DFT results

Formula; Case; Functional; Remark; Result
amorphous InGaZnO_x (In/Ga/Zn molar ratio 1/3/2); "Zn atom (neighbours O at 1.90, 1.96, 2.02, 2.10 and 2.13 Å; nearest metal Ga at 2.73 Å; 3.67 Å from the defect) at interstitial H (charge 0; as H on metal; nearest metals Zn at 1.6 Å, In at 2.2 Å, Ga at 2.5 Å, Ga at 3.1 Å and Ga at 3.2 Å)"; LAK on r²SCAN geometries; "a learned potential made the glass; the structure isn't a minimum in HSE06; this form is never the stable one in HSE06"; "s-orbital spin population in the atom's PAW sphere -0.007 electrons; np↑ − np↓ within the atomic PAW sphere 0.000 electrons; d component of the site-projected spin magnetisation (PAW sphere) 0.075 electrons"
amorphous Ga-Zn-O with Ga:Zn = 1:2; "Zn atom (neighbours O at 1.94, 2.01, 2.03 and 2.08 Å; H at 1.73 Å; nearest metal Ga at 2.72 Å; 1.73 Å from the defect) at interstitial H (charge 0; as H on metal; nearest metals Zn at 1.7 Å, Zn at 1.9 Å, Zn at 2.9 Å, Zn at 3.0 Å and Ga at 3.1 Å)"; HSE06 on r²SCAN geometries; "a learned potential made the glass; this form is never the stable one in HSE06"; "s-orbital spin population in the atom's PAW sphere -0.013 electrons; np↑ − np↓ within the atomic PAW sphere 0.002 electrons; d component of the site-projected spin magnetisation (PAW sphere) 0.084 electrons"
amorphous Ga-Zn-O with Ga:Zn = 1:5; "O atom (neighbours Zn at 1.83 Å (which has 3 O), Zn at 1.93 Å (4 O), Zn at 1.94 Å (4 O); 3.13 Å from the defect) at an O vacancy (charge +1; the missing O was bonded to 1 Ga and 3 Zn; nearest metals Ga at 1.7 Å, Zn at 1.9 Å, Zn at 2.5 Å, Zn at 2.7 Å and Ga at 3.2 Å)"; LAK on r²SCAN geometries; "a learned potential made the glass; this form is never the stable one in HSE06"; "s-orbital spin population in the atom's PAW sphere 0.006 electrons; np↑ − np↓ within the atomic PAW sphere 0.079 electrons"
amorphous In-Zn oxide (In:Zn = 1:3); "Zn atom (neighbours O at 1.91, 1.91 and 1.92 Å; H at 1.80 Å; nearest metal Zn at 2.84 Å; 1.8 Å from the defect) at an O vacancy holding two H (charge +1; as two H on metals; the missing O was bonded to 1 In and 3 Zn; nearest metals In at 1.9 Å, Zn at 2.1 Å, Zn at 2.2 Å, Zn at 2.4 Å and In at 3.3 Å)"; LAK on r²SCAN geometries; "a learned potential made the glass; the structure isn't a minimum in HSE06; this form is never the stable one in HSE06"; "s-orbital spin population in the atom's PAW sphere -0.007 electrons; np↑ − np↓ within the atomic PAW sphere 0.010 electrons; d component of the site-projected spin magnetisation (PAW sphere) 0.042 electrons"
amorphous Ga-Zn-O with Ga:Zn = 1:1; "Zn atom (neighbours O at 1.94, 1.94, 1.98 and 2.15 Å; H at 1.87 Å; nearest metal Ga at 2.98 Å; 1.87 Å from the defect) at interstitial H (charge 0; as H on metal; nearest metals Zn at 1.8 Å, Zn at 1.9 Å, Zn at 3.0 Å, Ga at 3.2 Å and Zn at 3.3 Å)"; LAK on r²SCAN geometries; "a learned potential made the glass; the structure isn't a minimum in HSE06; this form is never the stable one in HSE06"; "s-orbital spin population in the atom's PAW sphere -0.011 electrons; np↑ − np↓ within the atomic PAW sphere -0.005 electrons; d component of the site-projected spin magnetisation (PAW sphere) 0.077 electrons"
InGaZnO4 in the amorphous phase; "In atom (neighbours O at 2.05, 2.07, 2.16 and 2.18 Å; nearest metal Ga at 3.03 Å; 2.17 Å from the defect) at an O vacancy (charge +1; the missing O was bonded to 1 In, 1 Ga and 1 Zn; nearest metals Ga at 1.7 Å, Zn at 2.1 Å, In at 2.2 Å, Zn at 2.8 Å and Zn at 3.0 Å)"; HSE06 on r²SCAN geometries; "a learned potential made the glass; this form is never the stable one in HSE06"; "s-orbital spin population in the atom's PAW sphere 0.013 electrons; np↑ − np↓ within the atomic PAW sphere 0.015 electrons; d component of the site-projected spin magnetisation (PAW sphere) 0.008 electrons"
amorphous Ga-Zn-O with Ga:Zn = 2:1; "H atom (neighbours Ga at 1.71 Å (which has 3 O), Ga at 1.72 Å (4 O); nearest O at 2.50 and 2.54 Å) at an O vacancy holding one H (charge 0; as H on metal; the missing O was bonded to 3 Ga; nearest metals Ga at 1.7 Å, Ga at 1.9 Å, Ga at 2.2 Å, Zn at 3.1 Å and Ga at 3.1 Å)"; LAK on r²SCAN geometries; "a learned potential made the glass; this form is never the stable one in HSE06"; s-orbital spin population in the atom's PAW sphere 0.034 electrons
amorphous In-Ga-Zn oxide (In:Ga:Zn = 2:1:3); "In atom (neighbours O at 2.05, 2.08 and 2.20 Å; nearest metal Zn at 3.00 Å; 1.89 Å from the defect) with the most spin in its sphere at an O vacancy (charge +1; the missing O was bonded to 2 In and 2 Zn; nearest metals In at 1.9 Å, Zn at 2.1 Å, In at 2.4 Å, Zn at 2.5 Å and Zn at 3.5 Å)"; LAK on r²SCAN geometries; "a learned potential made the glass; this form is never the stable one in HSE06"; "s-orbital spin population in the atom's PAW sphere 0.106 electrons; np↑ − np↓ within the atomic PAW sphere 0.093 electrons; d component of the site-projected spin magnetisation (PAW sphere) 0.002 electrons"
amorphous In-Zn oxide (In:Zn = 1:5); "In atom (neighbours O at 2.06, 2.13, 2.18, 2.18 and 2.19 Å; nearest metal Zn at 2.94 Å; 4.95 Å from the defect) at an O vacancy (charge +1; the missing O was bonded to 1 In and 3 Zn; nearest metals Zn at 1.3 Å, Zn at 1.7 Å, Zn at 2.3 Å, In at 2.6 Å and Zn at 3.3 Å)"; DFT (r2SCAN); "a learned potential made the glass; it may ionize in a larger cell; this form is never the stable one in HSE06"; "s-orbital spin population in the atom's PAW sphere 0.003 electrons; np↑ − np↓ within the atomic PAW sphere 0.002 electrons; d component of the site-projected spin magnetisation (PAW sphere) 0.001 electrons"
amorphous InGaZnO_x (In/Ga/Zn molar ratio 5/1/6); "O atom (neighbours Zn at 1.91 Å (which has 3 O), Zn at 1.98 Å (4 O), Zn at 1.98 Å (4 O), Zn at 2.07 Å (4 O); 3.52 Å from the defect) at an O vacancy (charge +1; the missing O was bonded to 1 In and 2 Zn; nearest metals Zn at 1.9 Å, Zn at 1.9 Å, In at 2.3 Å, Zn at 2.8 Å and Zn at 3.1 Å)"; HSE06 on r²SCAN geometries; "a learned potential made the glass; it may ionize in a larger cell; this form is never the stable one in HSE06"; "s-orbital spin population in the atom's PAW sphere 0.003 electrons; np↑ − np↓ within the atomic PAW sphere 0.029 electrons"
amorphous Ga-Zn-O with Ga:Zn = 5:1; "Ga atom (neighbours O at 1.86, 1.87, 1.88 and 1.89 Å; nearest metal Ga at 3.00 Å; 2.06 Å from the defect) at an O vacancy (charge +1; the missing O was bonded to 3 Ga; nearest metals Ga at 1.7 Å, Ga at 1.9 Å, Ga at 2.1 Å, Ga at 2.8 Å and Zn at 3.1 Å)"; LAK on r²SCAN geometries; "a learned potential made the glass; this form is never the stable one in HSE06"; "s-orbital spin population in the atom's PAW sphere 0.001 electrons; np↑ − np↓ within the atomic PAW sphere 0.000 electrons; d component of the site-projected spin magnetisation (PAW sphere) 0.003 electrons"
amorphous In-Ga-O with In:Ga = 1:1; "Ga atom (neighbours O at 1.86, 1.87 and 1.87 Å; nearest metal Ga at 2.80 Å; 1.91 Å from the defect) with the most spin in its sphere at an O vacancy (charge +1; the missing O was bonded to 1 In and 2 Ga; nearest metals Ga at 1.9 Å, Ga at 2.0 Å, In at 2.5 Å, In at 2.9 Å and Ga at 3.2 Å)"; LAK on r²SCAN geometries; "a learned potential made the glass; it may ionize in a larger cell; this form is never the stable one in HSE06"; "s-orbital spin population in the atom's PAW sphere 0.070 electrons; np↑ − np↓ within the atomic PAW sphere 0.082 electrons; d component of the site-projected spin magnetisation (PAW sphere) 0.014 electrons"
amorphous InGaZnO_x (In/Ga/Zn molar ratio 1/3/6); "Zn atom (neighbours O at 1.98, 2.00, 2.03 and 2.10 Å; nearest metal Ga at 3.19 Å; 2.49 Å from the defect) at interstitial H (charge 0; as H on metal; nearest metals Zn at 1.7 Å, In at 2.3 Å, Zn at 2.5 Å, Ga at 2.6 Å and Ga at 3.2 Å)"; DFT (r2SCAN); "a learned potential made the glass; the structure isn't a minimum in HSE06; this form is never the stable one in HSE06"; "s-orbital spin population in the atom's PAW sphere -0.002 electrons; np↑ − np↓ within the atomic PAW sphere -0.002 electrons; d component of the site-projected spin magnetisation (PAW sphere) 0.002 electrons"
amorphous In-Ga-O with In:Ga = 2:1; "Ga atom (neighbours O at 1.82, 1.86 and 1.88 Å; nearest metal In at 3.25 Å; 2.13 Å from the defect) with the most spin in its sphere at an O vacancy (charge +1; the missing O was bonded to 1 In and 2 Ga; nearest metals Ga at 2.1 Å, Ga at 2.5 Å, In at 2.6 Å, In at 3.3 Å and Ga at 3.3 Å)"; HSE06 on r²SCAN geometries; "a learned potential made the glass; it may ionize in a larger cell; this form is never the stable one in HSE06"; "s-orbital spin population in the atom's PAW sphere 0.121 electrons; np↑ − np↓ within the atomic PAW sphere 0.099 electrons; d component of the site-projected spin magnetisation (PAW sphere) 0.003 electrons"
amorphous In-Zn oxide (In:Zn = 1:2); "O atom (neighbours Zn at 1.91 Å (which has 3 O), Zn at 1.99 Å (4 O), Zn at 2.14 Å (5 O), In at 2.24 Å (4 O); 3.3 Å from the defect) at an O vacancy holding one H (charge 0; as H on metal; the missing O was bonded to 1 In and 2 Zn; nearest metals Zn at 1.8 Å, Zn at 2.0 Å, In at 2.1 Å, In at 3.2 Å and Zn at 3.3 Å)"; HSE06 on r²SCAN geometries; "a learned potential made the glass; it may ionize in a larger cell; this form is never the stable one in HSE06"; "s-orbital spin population in the atom's PAW sphere 0.012 electrons; np↑ − np↓ within the atomic PAW sphere 0.039 electrons"
amorphous In-Ga-Zn oxide (In:Ga:Zn = 3:1:2); "In atom (neighbours O at 2.03, 2.05, 2.17, 2.19 and 2.43 Å; H at 2.31 Å; nearest metal Zn at 2.91 Å; 2.31 Å from the defect) at interstitial H (charge 0; as H on metal; nearest metals Zn at 1.8 Å, In at 2.3 Å, In at 2.8 Å, Zn at 3.0 Å and Ga at 3.1 Å)"; HSE06 on r²SCAN geometries; "a learned potential made the glass; the structure isn't a minimum in HSE06; this form is never the stable one in HSE06"; "s-orbital spin population in the atom's PAW sphere -0.005 electrons; np↑ − np↓ within the atomic PAW sphere -0.001 electrons; d component of the site-projected spin magnetisation (PAW sphere) 0.006 electrons"
amorphous InGaZnO_x (In/Ga/Zn molar ratio 1/1/4); "In atom (neighbours O at 2.10, 2.11, 2.12, 2.12 and 2.18 Å; nearest metal Zn at 2.98 Å; 4.72 Å from the defect) at an O vacancy (charge +1; the missing O was bonded to 4 Zn; nearest metals Zn at 1.8 Å, Zn at 1.9 Å, Zn at 2.0 Å, Zn at 3.0 Å and Zn at 3.3 Å)"; HSE06 on r²SCAN geometries; "a learned potential made the glass; it may ionize in a larger cell; this form is never the stable one in HSE06"; "s-orbital spin population in the atom's PAW sphere 0.006 electrons; np↑ − np↓ within the atomic PAW sphere 0.000 electrons; d component of the site-projected spin magnetisation (PAW sphere) 0.001 electrons"
Ga2O3 in the amorphous phase; "Ga atom (neighbours O at 1.90, 1.92, 1.93, 2.00, 2.00 and 2.21 Å; nearest metal Ga at 2.87 Å; 4.72 Å from the defect) at an O vacancy (charge +1; the missing O was bonded to 3 Ga; nearest metals Ga at 1.8 Å, Ga at 1.9 Å, Ga at 2.2 Å, Ga at 3.4 Å and Ga at 3.5 Å)"; DFT (r2SCAN); "a learned potential made the glass; this form is never the stable one in HSE06"; "s-orbital spin population in the atom's PAW sphere 0.002 electrons; np↑ − np↓ within the atomic PAW sphere 0.002 electrons; d component of the site-projected spin magnetisation (PAW sphere) 0.001 electrons"
amorphous InGaZnO_x (In/Ga/Zn molar ratio 3/2/1); "O atom (neighbours Zn at 1.93 Å (which has 4 O), Zn at 2.00 Å (4 O), In at 2.15 Å (6 O), In at 2.37 Å (6 O); H at 2.27 Å; 2.28 Å from the defect) at interstitial H (charge 0; as H on metal; nearest metals Zn at 1.7 Å, Ga at 2.5 Å, In at 2.8 Å, Ga at 2.9 Å and In at 2.9 Å)"; LAK on r²SCAN geometries; "a learned potential made the glass; this form is never the stable one in HSE06"; "s-orbital spin population in the atom's PAW sphere 0.008 electrons; np↑ − np↓ within the atomic PAW sphere 0.222 electrons"
amorphous In-Ga-Zn oxide (In:Ga:Zn = 4:2:3); "In atom (neighbours O at 2.06, 2.12, 2.15, 2.18 and 2.57 Å; nearest metal Ga at 3.08 Å; 2.17 Å from the defect) at an O vacancy (charge +1; the missing O was bonded to 3 In; nearest metals In at 1.9 Å, In at 2.2 Å, In at 2.3 Å, Ga at 3.0 Å and Zn at 3.1 Å)"; DFT (r2SCAN); "a learned potential made the glass; it may ionize in a larger cell; this form is never the stable one in HSE06"; "s-orbital spin population in the atom's PAW sphere 0.022 electrons; np↑ − np↓ within the atomic PAW sphere 0.016 electrons; d component of the site-projected spin magnetisation (PAW sphere) 0.005 electrons"
amorphous InGaZnO_x (In/Ga/Zn molar ratio 2/1/1); "O atom (neighbours Zn at 1.99 Å (which has 4 O), In at 2.13 Å (4 O), In at 2.26 Å (6 O), In at 2.38 Å (5 O); 2.69 Å from the defect) at interstitial H (charge 0; as H on metal; nearest metals In at 1.9 Å, Ga at 2.5 Å, In at 3.0 Å, Zn at 3.2 Å and In at 3.3 Å)"; DFT (r2SCAN); "a learned potential made the glass; the structure isn't a minimum in HSE06; this form is never the stable one in HSE06"; "s-orbital spin population in the atom's PAW sphere 0.003 electrons; np↑ − np↓ within the atomic PAW sphere 0.146 electrons"
amorphous In-Ga-O with In:Ga = 1:5; "Ga atom (neighbours O at 1.87, 1.88, 1.95 and 1.97 Å; nearest metal Ga at 2.87 Å; 1.78 Å from the defect) at an O vacancy (charge +1; the missing O was bonded to 3 Ga; nearest metals Ga at 1.8 Å, Ga at 1.8 Å, Ga at 2.0 Å, Ga at 3.3 Å and Ga at 3.5 Å)"; DFT (r2SCAN); "a learned potential made the glass; this form is never the stable one in HSE06"; "s-orbital spin population in the atom's PAW sphere 0.009 electrons; np↑ − np↓ within the atomic PAW sphere 0.015 electrons; d component of the site-projected spin magnetisation (PAW sphere) 0.007 electrons"
amorphous InGaZnO_x (In/Ga/Zn molar ratio 2/3/1); "O atom (neighbours Ga at 1.83 Å (which has 3 O), In at 2.22 Å (5 O), In at 2.26 Å (6 O); 3.17 Å from the defect) at an O vacancy (charge +1; the missing O was bonded to 2 Ga and 1 Zn; nearest metals Ga at 1.8 Å, Ga at 1.8 Å, Zn at 2.7 Å, Ga at 3.5 Å and Zn at 3.5 Å)"; HSE06 on r²SCAN geometries; "a learned potential made the glass; this form is never the stable one in HSE06"; "s-orbital spin population in the atom's PAW sphere 0.004 electrons; np↑ − np↓ within the atomic PAW sphere 0.127 electrons"
In2O3 in the amorphous phase; "O atom (neighbours In at 2.09 Å (which has 4 O), In at 2.19 Å (5 O), In at 2.37 Å (6 O), In at 2.46 Å (6 O); 2.35 Å from the defect) at an O vacancy (charge +1; the missing O was bonded to 4 In; nearest metals In at 2.0 Å, In at 2.2 Å, In at 2.3 Å, In at 2.7 Å and In at 3.4 Å)"; DFT (r2SCAN); "a learned potential made the glass; it may ionize in a larger cell; this form is never the stable one in HSE06"; "s-orbital spin population in the atom's PAW sphere 0.004 electrons; np↑ − np↓ within the atomic PAW sphere 0.044 electrons"
amorphous In-Ga-Zn oxide (In:Ga:Zn = 1:4:1); "O atom (neighbours Ga at 1.82 Å (which has 4 O), Ga at 1.85 Å (4 O), Zn at 1.90 Å (3 O); 2.76 Å from the defect) at an O vacancy holding two H (charge +1; as H2; the missing O was bonded to 1 In and 2 Ga; nearest metals Ga at 2.1 Å, In at 2.5 Å, Ga at 2.6 Å, Ga at 2.9 Å and Ga at 3.4 Å)"; LAK on r²SCAN geometries; "a learned potential made the glass; this form is never the stable one in HSE06"; "s-orbital spin population in the atom's PAW sphere 0.003 electrons; np↑ − np↓ within the atomic PAW sphere 0.046 electrons"
amorphous InGaZnO_x (In/Ga/Zn molar ratio 5/1/3); "In atom (neighbours O at 2.09, 2.12, 2.14, 2.17 and 2.29 Å; nearest metal In at 3.03 Å; 2.27 Å from the defect) at an O vacancy (charge +1; the missing O was bonded to 4 In; nearest metals In at 2.0 Å, In at 2.0 Å, In at 2.3 Å, In at 3.6 Å and In at 3.7 Å)"; HSE06 on r²SCAN geometries; "a learned potential made the glass; it may ionize in a larger cell; this form is never the stable one in HSE06"; "s-orbital spin population in the atom's PAW sphere 0.014 electrons; np↑ − np↓ within the atomic PAW sphere 0.018 electrons; d component of the site-projected spin magnetisation (PAW sphere) 0.007 electrons"
amorphous InGaZnO_x (In/Ga/Zn molar ratio 1/2/1); "Ga atom (neighbours O at 1.86, 1.91, 1.91, 2.03 and 2.20 Å; nearest metal Zn at 2.87 Å; 2.96 Å from the defect) at interstitial H (charge 0; as H on metal; nearest metals Zn at 1.9 Å, Ga at 2.7 Å, Ga at 3.0 Å, Ga at 3.2 Å and Zn at 3.4 Å)"; DFT (r2SCAN); "a learned potential made the glass; the structure isn't a minimum in HSE06; this form is never the stable one in HSE06"; "s-orbital spin population in the atom's PAW sphere -0.001 electrons; np↑ − np↓ within the atomic PAW sphere -0.002 electrons; d component of the site-projected spin magnetisation (PAW sphere) 0.000 electrons"
amorphous InGaZnO_x (In/Ga/Zn molar ratio 3/1/1); "H atom (neighbours Ga at 1.58 Å (which has 3 O), In at 2.23 Å (4 O); nearest O at 2.29 and 2.47 Å) at an O vacancy holding one H (charge 0; as H on metal; the missing O was bonded to 2 In, 1 Ga and 1 Zn; nearest metals In at 2.0 Å, In at 2.1 Å, In at 2.5 Å, Zn at 2.6 Å and Ga at 3.2 Å)"; DFT (r2SCAN); "a learned potential made the glass; this form is never the stable one in HSE06"; s-orbital spin population in the atom's PAW sphere 0.013 electrons
amorphous InGaZnO_x (In/Ga/Zn molar ratio 2/1/2); "O atom (neighbours Zn at 1.86 Å (which has 3 O), Ga at 1.94 Å (6 O), In at 2.14 Å (5 O); 3.13 Å from the defect) at an O vacancy (charge +1; the missing O was bonded to 1 In, 1 Ga and 1 Zn; nearest metals Ga at 1.7 Å, Zn at 2.0 Å, In at 2.1 Å, In at 3.3 Å and Zn at 3.4 Å)"; DFT (r2SCAN); "a learned potential made the glass; the structure isn't a minimum in HSE06; this form is never the stable one in HSE06"; "s-orbital spin population in the atom's PAW sphere 0.003 electrons; np↑ − np↓ within the atomic PAW sphere 0.062 electrons"